First-principles data

orthorhombic NiTiGe (Pnma, orthorhombic) by r2SCAN → u_rms(Ge) along a at 298 K 0.065 angstrom, square root of the b-axis mean-square displacement of Ge at 298 K 0.062 angstrom, Ge c-axis RMS displacement at 298 K 0.068 angstrom
tetragonal GaMnCu2Te4 (I-42m, tetragonal) by r2SCAN+rVV10 → Te c-axis RMS displacement at 298 K 0.116 angstrom, rms displacement of Te perpendicular to c at 298 K 0.117 angstrom
BiZnO2F (P4mm) by r2SCAN+rVV10 → Bi c-axis RMS displacement at 298 K 0.092 angstrom, rms displacement of Bi perpendicular to c at 298 K 0.084 angstrom, Zn c-axis RMS displacement at 298 K 0.093 angstrom, rms displacement of Zn perpendicular to c at 298 K 0.087 angstrom, O c-axis RMS displacement at 298 K 0.115 angstrom, rms displacement of O perpendicular to c at 298 K 0.085 angstrom
tetragonal PdRb2F4 (P4/mmm, tetragonal) by r2SCAN → Rb c-axis RMS displacement at 298 K 0.131 angstrom, rms displacement of Rb perpendicular to c at 298 K 0.160 angstrom, Pd c-axis RMS displacement at 298 K 0.126 angstrom, rms displacement of Pd perpendicular to c at 298 K 0.118 angstrom, F c-axis RMS displacement at 298 K 0.172 angstrom, rms displacement of F perpendicular to c at 298 K 0.138 angstrom
rhombohedral Er6CsCI12 (R-3, rhombohedral) by r2SCAN+rVV10 → Cs c-axis RMS displacement at 298 K 0.201 angstrom, rms displacement of Cs perpendicular to c at 298 K 0.197 angstrom, Er c-axis RMS displacement at 298 K 0.100 angstrom, rms displacement of Er perpendicular to c at 298 K 0.104 angstrom, C c-axis RMS displacement at 298 K 0.150 angstrom, rms displacement of C perpendicular to c at 298 K 0.133 angstrom
rhombohedral ZrYN2 (R-3m, rhombohedral) by r2SCAN → Y c-axis RMS displacement at 298 K 0.056 angstrom, rms displacement of Y perpendicular to c at 298 K 0.053 angstrom, Zr c-axis RMS displacement at 298 K 0.053 angstrom, rms displacement of Zr perpendicular to c at 298 K 0.056 angstrom, N c-axis RMS displacement at 298 K 0.063 angstrom, rms displacement of N perpendicular to c at 298 K 0.064 angstrom
rhombohedral BiKSe2 (R-3m, rhombohedral) by r2SCAN+rVV10 → K c-axis RMS displacement at 298 K 0.127 angstrom, rms displacement of K perpendicular to c at 298 K 0.137 angstrom, Bi c-axis RMS displacement at 298 K 0.120 angstrom, rms displacement of Bi perpendicular to c at 298 K 0.110 angstrom, Se c-axis RMS displacement at 298 K 0.107 angstrom, rms displacement of Se perpendicular to c at 298 K 0.110 angstrom
BaPd (Cmcm) by r2SCAN → u_rms(Ba) along a at 298 K 0.124 angstrom, square root of the b-axis mean-square displacement of Ba at 298 K 0.125 angstrom, Ba c-axis RMS displacement at 298 K 0.127 angstrom, u_rms(Pd) along a at 298 K 0.141 angstrom, square root of the b-axis mean-square displacement of Pd at 298 K 0.153 angstrom, Pd c-axis RMS displacement at 298 K 0.138 angstrom
orthorhombic Nb2PS10 (P21212, orthorhombic) by r2SCAN+rVV10 → u_rms(Nb) along a at 298 K 0.082 angstrom, square root of the b-axis mean-square displacement of Nb at 298 K 0.107 angstrom, Nb c-axis RMS displacement at 298 K 0.123 angstrom, u_rms(P) along a at 298 K 0.100 angstrom, square root of the b-axis mean-square displacement of P at 298 K 0.129 angstrom, P c-axis RMS displacement at 298 K 0.126 angstrom
Ba2MgSe3 (Pnma) by r2SCAN+rVV10 → u_rms(Ba) along a at 298 K 0.107 angstrom, square root of the b-axis mean-square displacement of Ba at 298 K 0.098 angstrom, Ba c-axis RMS displacement at 298 K 0.106 angstrom, u_rms(Mg) along a at 298 K 0.103 angstrom, square root of the b-axis mean-square displacement of Mg at 298 K 0.104 angstrom, Mg c-axis RMS displacement at 298 K 0.109 angstrom
orthorhombic ScCuSrTe2Se (Cmcm, orthorhombic) by r2SCAN+rVV10 → u_rms(Se) along a at 298 K 0.091 angstrom, square root of the b-axis mean-square displacement of Se at 298 K 0.097 angstrom, Se c-axis RMS displacement at 298 K 0.090 angstrom
Sr2Fe3O3Se2 (Pbam) by r2SCAN → u_rms(O) along a at 298 K 0.093 angstrom, square root of the b-axis mean-square displacement of O at 298 K 0.109 angstrom, O c-axis RMS displacement at 298 K 0.081 angstrom, u_rms(Se) along a at 298 K 0.090 angstrom, square root of the b-axis mean-square displacement of Se at 298 K 0.087 angstrom, Se c-axis RMS displacement at 298 K 0.080 angstrom
triclinic NaSn(C2O4)F·H2O (P-1, triclinic) by r2SCAN+rVV10 → u_rms(H) along a at 298 K 0.192 angstrom, square root of the b-axis mean-square displacement of H at 298 K 0.225 angstrom, H c-axis RMS displacement at 298 K 0.176 angstrom, u_rms(C) along a at 298 K 0.111 angstrom, square root of the b-axis mean-square displacement of C at 298 K 0.147 angstrom, C c-axis RMS displacement at 298 K 0.122 angstrom
rhombohedral UAgBa3S6 (R-3c, rhombohedral) by r2SCAN+rVV10 → Ag c-axis RMS displacement at 298 K 0.131 angstrom, rms displacement of Ag perpendicular to c at 298 K 0.468 angstrom, Ba c-axis RMS displacement at 298 K 0.121 angstrom, rms displacement of Ba perpendicular to c at 298 K 0.109 angstrom, U c-axis RMS displacement at 298 K 0.085 angstrom, rms displacement of U perpendicular to c at 298 K 0.088 angstrom
monoclinic VAlO3 (P21/m, monoclinic) by r2SCAN+U → u_rms(Al) along a at 298 K 0.068 angstrom, square root of the b-axis mean-square displacement of Al at 298 K 0.057 angstrom, Al c-axis RMS displacement at 298 K 0.062 angstrom, u_rms(V) along a at 298 K 0.056 angstrom, square root of the b-axis mean-square displacement of V at 298 K 0.057 angstrom, V c-axis RMS displacement at 298 K 0.063 angstrom
tetragonal In2Pt8As (P4/mmm, tetragonal) by r2SCAN → Pt c-axis RMS displacement at 298 K 0.075 angstrom, rms displacement of Pt perpendicular to c at 298 K 0.075 angstrom, In c-axis RMS displacement at 298 K 0.076 angstrom, rms displacement of In perpendicular to c at 298 K 0.075 angstrom, As c-axis RMS displacement at 298 K 0.070 angstrom, rms displacement of As perpendicular to c at 298 K 0.073 angstrom
delafossite CuSmO2 by r2SCAN → Sm c-axis RMS displacement at 298 K 0.137 angstrom, rms displacement of Sm perpendicular to c at 298 K 0.070 angstrom, Cu c-axis RMS displacement at 298 K 0.083 angstrom, rms displacement of Cu perpendicular to c at 298 K 0.132 angstrom, O c-axis RMS displacement at 298 K 0.087 angstrom, rms displacement of O perpendicular to c at 298 K 0.098 angstrom
BaSrPdF6 (Aea2) by r2SCAN → u_rms(Pd) along a at 298 K 0.100 angstrom, square root of the b-axis mean-square displacement of Pd at 298 K 0.100 angstrom, Pd c-axis RMS displacement at 298 K 0.084 angstrom, u_rms(F) along a at 298 K 0.135 angstrom, square root of the b-axis mean-square displacement of F at 298 K 0.134 angstrom, F c-axis RMS displacement at 298 K 0.135 angstrom
trigonal Pd3As2S8 (P-3m1, trigonal) by r2SCAN+rVV10 → Pd c-axis RMS displacement at 298 K 0.115 angstrom, rms displacement of Pd perpendicular to c at 298 K 0.111 angstrom, As c-axis RMS displacement at 298 K 0.104 angstrom, rms displacement of As perpendicular to c at 298 K 0.127 angstrom, S c-axis RMS displacement at 298 K 0.124 angstrom, rms displacement of S perpendicular to c at 298 K 0.142 angstrom
triclinic Re3TlSe4Cl2 (P-1, triclinic) by r2SCAN+rVV10 → u_rms(Se) along a at 298 K 0.092 angstrom, square root of the b-axis mean-square displacement of Se at 298 K 0.101 angstrom, Se c-axis RMS displacement at 298 K 0.103 angstrom, u_rms(Cl) along a at 298 K 0.150 angstrom, square root of the b-axis mean-square displacement of Cl at 298 K 0.137 angstrom, Cl c-axis RMS displacement at 298 K 0.111 angstrom
orthorhombic CoHfAs (Pnma, orthorhombic) by r2SCAN → u_rms(Hf) along a at 298 K 0.058 angstrom, square root of the b-axis mean-square displacement of Hf at 298 K 0.064 angstrom, Hf c-axis RMS displacement at 298 K 0.059 angstrom, u_rms(Co) along a at 298 K 0.070 angstrom, square root of the b-axis mean-square displacement of Co at 298 K 0.068 angstrom, Co c-axis RMS displacement at 298 K 0.068 angstrom
monoclinic Ga2InBiS6 (C2/c, monoclinic) by r2SCAN → u_rms(Ga) along a at 298 K 0.098 angstrom, square root of the b-axis mean-square displacement of Ga at 298 K 0.106 angstrom, Ga c-axis RMS displacement at 298 K 0.097 angstrom, u_rms(S) along a at 298 K 0.127 angstrom, square root of the b-axis mean-square displacement of S at 298 K 0.116 angstrom, S c-axis RMS displacement at 298 K 0.105 angstrom
rhombohedral CrScS3 (R-3, rhombohedral) by r2SCAN → Sc c-axis RMS displacement at 298 K 0.082 angstrom, rms displacement of Sc perpendicular to c at 298 K 0.081 angstrom, Cr c-axis RMS displacement at 298 K 0.073 angstrom, rms displacement of Cr perpendicular to c at 298 K 0.072 angstrom, S c-axis RMS displacement at 298 K 0.085 angstrom, rms displacement of S perpendicular to c at 298 K 0.081 angstrom
ScSbTe3 (Pnma) by r2SCAN+rVV10 → u_rms(Te) along a at 298 K 0.136 angstrom, square root of the b-axis mean-square displacement of Te at 298 K 0.105 angstrom, Te c-axis RMS displacement at 298 K 0.124 angstrom
hexagonal Sn3Pd2NiLa3 (P-62m, hexagonal) by r2SCAN → Sn c-axis RMS displacement at 298 K 0.087 angstrom, rms displacement of Sn perpendicular to c at 298 K 0.083 angstrom
Ba5AuI5 (C2/m) by r2SCAN+rVV10 → u_rms(Ba) along a at 298 K 0.165 angstrom, square root of the b-axis mean-square displacement of Ba at 298 K 0.143 angstrom, Ba c-axis RMS displacement at 298 K 0.145 angstrom, u_rms(Au) along a at 298 K 0.161 angstrom, square root of the b-axis mean-square displacement of Au at 298 K 0.154 angstrom, Au c-axis RMS displacement at 298 K 0.135 angstrom
triclinic Li3BP2O8 (P-1, triclinic) by r2SCAN → u_rms(P) along a at 298 K 0.076 angstrom, square root of the b-axis mean-square displacement of P at 298 K 0.070 angstrom, P c-axis RMS displacement at 298 K 0.074 angstrom, u_rms(O) along a at 298 K 0.095 angstrom, square root of the b-axis mean-square displacement of O at 298 K 0.092 angstrom, O c-axis RMS displacement at 298 K 0.093 angstrom
triclinic CuBaP2O7 (P-1, triclinic) by r2SCAN → u_rms(Ba) along a at 298 K 0.095 angstrom, square root of the b-axis mean-square displacement of Ba at 298 K 0.101 angstrom, Ba c-axis RMS displacement at 298 K 0.088 angstrom, u_rms(Cu) along a at 298 K 0.071 angstrom, square root of the b-axis mean-square displacement of Cu at 298 K 0.107 angstrom, Cu c-axis RMS displacement at 298 K 0.081 angstrom
orthorhombic MgCaBaSbAs (Cmc21, orthorhombic) by r2SCAN+rVV10 → u_rms(As) along a at 298 K 0.094 angstrom, square root of the b-axis mean-square displacement of As at 298 K 0.095 angstrom, As c-axis RMS displacement at 298 K 0.093 angstrom
orthorhombic ZrMgN2 (Pnma, orthorhombic) by r2SCAN → u_rms(Mg) along a at 298 K 0.076 angstrom, square root of the b-axis mean-square displacement of Mg at 298 K 0.068 angstrom, Mg c-axis RMS displacement at 298 K 0.075 angstrom, u_rms(Zr) along a at 298 K 0.059 angstrom, square root of the b-axis mean-square displacement of Zr at 298 K 0.057 angstrom, Zr c-axis RMS displacement at 298 K 0.061 angstrom
tetragonal PtCaAs (I41md, tetragonal) by r2SCAN → Ca c-axis RMS displacement at 298 K 0.107 angstrom, rms displacement of Ca perpendicular to c at 298 K 0.102 angstrom, Pt c-axis RMS displacement at 298 K 0.090 angstrom, rms displacement of Pt perpendicular to c at 298 K 0.094 angstrom, As c-axis RMS displacement at 298 K 0.082 angstrom, rms displacement of As perpendicular to c at 298 K 0.105 angstrom
rhombohedral Cr4MgCu2S8 (R-3m, rhombohedral) by r2SCAN → S c-axis RMS displacement at 298 K 0.075 angstrom, rms displacement of S perpendicular to c at 298 K 0.076 angstrom